Simulation summary

With r2SCAN, we obtain for AgF4Sr (I41/a) a ratio of bulk modulus to shear modulus of 2.63, a vl of 4.01 km/s, a transverse wave speed cT of 2.01 km/s, a Debye sound velocity vD of 2.26 km/s, a Debye temperature (ΘD) of 273 K and a lower limit of lattice thermal conductivity of 0.74 W/(m K).

With r2SCAN, we obtain for Ti2Co2Au (P4/mbm) (remark: metallic, and in good metals electrons carry most of the heat) a ratio of bulk modulus to shear modulus of 2.14, a vl of 5.16 km/s, a transverse wave speed cT of 2.77 km/s, a Debye sound velocity vD of 3.10 km/s, a Debye temperature (ΘD) of 385 K and a lower limit of lattice thermal conductivity of 1.0 W/(m K).

With r2SCAN, we obtain for NbV3Ru4 (P4/mmm) (remark: metallic, and in good metals electrons carry most of the heat) a ratio of bulk modulus to shear modulus of 2.60, a vl of 6.29 km/s, a transverse wave speed cT of 3.17 km/s, a Debye sound velocity vD of 3.55 km/s, a Debye temperature (ΘD) of 439 K and a lower limit of lattice thermal conductivity of 1.2 W/(m K).

With r2SCAN, we obtain for trirutile zinc tantalate a ratio of bulk modulus to shear modulus of 2.28, a vl of 6.24 km/s, a transverse wave speed cT of 3.28 km/s, a Debye sound velocity vD of 3.67 km/s, a Debye temperature (ΘD) of 484 K and a lower limit of lattice thermal conductivity of 1.4 W/(m K).

With r2SCAN, we obtain for MnS4Y2 (Fd-3m) a ratio of bulk modulus to shear modulus of 2.51, a vl of 5.41 km/s, a transverse wave speed cT of 2.76 km/s, a Debye sound velocity vD of 3.09 km/s, a Debye temperature (ΘD) of 317 K and a lower limit of lattice thermal conductivity of 0.72 W/(m K).

Calculations on AgGaMgTe3 (Cm) with r²SCAN+rVV10 yield a ratio of bulk modulus to shear modulus of 3.13, a vl of 3.49 km/s, a transverse wave speed cT of 1.65 km/s, a Debye sound velocity vD of 1.86 km/s, a Debye temperature (ΘD) of 176 K and a lower limit of lattice thermal conductivity of 0.38 W/(m K).

Calculations on BaCrO3 (C2221) with r²SCAN+U yield a ratio of bulk modulus to shear modulus of 1.69, a vl of 6.24 km/s, a transverse wave speed cT of 3.59 km/s, a Debye sound velocity vD of 3.99 km/s, a Debye temperature (ΘD) of 508 K and a lower limit of lattice thermal conductivity of 1.4 W/(m K).

Calculations on BiP3S2Y6 (C2/m) with r2SCAN (remark: metallic, and in good metals electrons carry most of the heat) yield a ratio of bulk modulus to shear modulus of 1.50, a vl of 5.48 km/s, a transverse wave speed cT of 3.26 km/s, a Debye sound velocity vD of 3.61 km/s, a Debye temperature (ΘD) of 373 K and a lower limit of lattice thermal conductivity of 0.81 W/(m K).